{"compound": "YCoO3 (yttrium cobaltite)", "space_group": "P2_1/m, no. 11", "method": "r2SCAN+U", "B_0 [GPa]": 175}
{"compound": "D022 VNi3", "method": "r2SCAN", "B_0 [GPa]": 241}